| crystal | space group | system | theory | remark | result |
|---|---|---|---|---|---|
| rhombohedral Lu4 O9 Sr3 | R3 | - | r²SCAN | - | elastic constant (C15) -4.3 GPa |
| cubic Co1 Ge1 Mn1 Ti1 | F4̄3m | - | r²SCAN | - | mean phonon frequency (Ti) 270 cm-1; mean phonon frequency (Mn) 263 cm-1; mean phonon frequency (Co) 228 cm-1; mean phonon frequency (Ge) 204 cm-1 |
| TlCdBr3 | Pnma | - | r²SCAN+rVV10 | - | highest phonon frequency 177 cm-1; highest longitudinal phonon frequency at gamma 177 cm-1; mean phonon frequency 85 cm-1; Debye temperature of the mean phonon frequency 163 K; widest phonon gap 0 cm-1; zero point energy 15.8 meV/atom |
| monoclinic Pt1 Sb1 Si1 | P2₁/c | - | r²SCAN | - | vibrational free energy (50 K) 37 meV/atom; vibrational free energy (100 K) 34 meV/atom; vibrational free energy (200 K) 17 meV/atom; vibrational free energy (298 K) -10 meV/atom; vibrational free energy (600 K) -134 meV/atom; vibrational free energy (1000 K) -358 meV/atom |
| monoclinic Ba1 Ge1 Mg3 N4 | Cm | - | r²SCAN | signs depend on the cell's orientation | piezoelectric stress coefficient (e31) -0.05 C/m²; piezoelectric stress coefficient (e32) -0.53 C/m²; piezoelectric stress coefficient (e33) -0.21 C/m²; piezoelectric stress coefficient (e35) 0.29 C/m² |
| orthorhombic As2 Ba1 Mg1 | Fmm2 | electrons | r²SCAN + SOC | The undoped crystal's own electrons and holes change the coefficient by 10 μV/K or more up to 10¹⁹ per cm³ at 300 K, up to 10¹⁹ at 600 K and up to 10²⁰ at 900 K, and the second set's often at heavier doping and lower temperature too. Those values hang on the gap, and on giving electrons and holes the same relaxation time. r2SCAN usually makes a gap too narrow. HSE06 gives these bands a gap of 0.12 eV | Seebeck coefficient at 600 K (doping 1e+18 per cm³) -99 μV/K; Seebeck coefficient at 600 K (doping 1e+19 per cm³) -98 μV/K; Seebeck coefficient at 600 K (doping 1e+20 per cm³) -80 μV/K |
| monoclinic O4 V1 Zr1 | C2/m | - | r²SCAN+U | - | isochoric specific heat at 298 K 0.541 J/(g K) |
| Fe2Al3Si | Fd-3m | Si 2p core level, reference: silicon, in space group 227 | r²SCAN | - | binding energy from the Fermi level 99.20 eV; binding energy shift 0.41 eV; initial state part of the shift 0.53 eV; screening part of the shift -0.12 eV |
| orthorhombic Al1 Pd2 Sr1 | Pmmn | - | r²SCAN | - | resistivity at 300 K (a) 7.3 μΩ cm; resistivity at 300 K (b) 8.6 μΩ cm; resistivity at 300 K (c) 45 μΩ cm |
| orthorhombic S3 Sn1 Zr1 | Pnma | - | r²SCAN+rVV10 | - | highest phonon frequency 339 cm-1; highest longitudinal phonon frequency at gamma 339 cm-1; mean phonon frequency 192 cm-1; Debye temperature of the mean phonon frequency 368 K; widest phonon gap 0 cm-1; zero point energy 35.7 meV/atom |
| AgSn(SO4)2 | R-3 | - | HSE | - | electronic permittivity 3.46; refractive index 1.86; birefringence 0.002; reflectance below the gap 0.090; electronic polarisability 16.3 Å³ per formula unit |
| orthorhombic BaCu₂S₂ | - | - | r²SCAN | - | nearest neighbours (Cu–S) 2.34 Å; nearest neighbours (Ba–S) 3.08 Å |